Computed values

Formula  Case  Method  Remark  Bond dissociation energy at 0 K [eV]
gas-phase dissociation As(OEt) → As + OEt  -  PBE0-D3(BJ)//ωB97X-D3(BJ)  not checked against measurements; a structure keeps a stray imaginary mode  2.62
the gas-phase dissociation TaF5(NH3) → TaF4(NH3) + F  -  ωB97M-V//ωB97X-D3(BJ)  not checked against measurements  6.29
gas-phase dissociation NMe2Pr → CH2NMe2 + C2H5  parent molecule: N,N-dimethylpropylamine  PBE0-D3(BJ)//ωB97X-D3(BJ)  not checked against measurements  3.20
the gas-phase dissociation HiPr-amd → (CH3)2CHNC(CH3)NH + iPr  parent molecule: N,N'-diisopropylacetamidine  r2SCAN-D4//ωB97X-D3(BJ)  not checked against measurements  3.01
dissociation of C2F into C2 and F in the gas phase  parent molecule: fluoroethynyl radical  r2SCAN-D4//ωB97X-D3(BJ)  not checked against measurements  4.97
gas-phase dissociation SiI(NMe2)3 → Si(NMe2)3 + I  -  B2GP-PLYP-D3(BJ)//ωB97X-D3(BJ)  not checked against measurements  3.60
the gas-phase dissociation GeBr2I → GeBr2 + I  -  r2SCAN-D4//ωB97X-D3(BJ)  not checked against measurements  1.08
dissociation of SiO2 into SiO and O in the gas phase  -  B2GP-PLYP-D3(BJ)//ωB97X-D3(BJ)  not checked against measurements  4.36
gas-phase dissociation Ta(NEtMe) → Ta + NEtMe  -  PBE0-D3(BJ)//ωB97X-D3(BJ)  not checked against measurements; an atom's spin-orbit lowering may be too small  3.54
dissociation of SnCl2I2 into SnCl2I and I in the gas phase  -  PBE0-D3(BJ)//ωB97X-D3(BJ)  not checked against measurements  2.34
gas-phase dissociation Si(vinyl) → Si + C2H3  -  ωB97M-V//ωB97X-D3(BJ)  not checked against measurements  3.52
dissociation of FeOCl into FeO and Cl in the gas phase  -  B2GP-PLYP-D3(BJ)//ωB97X-D3(BJ)  not checked against measurements; the double hybrid and the other functionals disagree; a ground state's spin is unsure  4.65
gas-phase dissociation Ta(NtBu)(NH2)2 → Ta(NH2)2 + NtBu  -  ωB97M-V//ωB97X-D3(BJ)  not checked against measurements  5.88
gas-phase dissociation AsH(OMe) → AsH + OCH3  -  r2SCAN-D4//ωB97X-D3(BJ)  not checked against measurements  2.65
gas-phase dissociation GeCl3(NEtMe) → GeCl3 + NEtMe  -  B2GP-PLYP-D3(BJ)//ωB97X-D3(BJ)  not checked against measurements  3.14
gas-phase dissociation BMe(PH3) → B(PH3) + CH3  -  ωB97M-V//ωB97X-D3(BJ)  not checked against measurements; a ground state's spin is unsure  3.67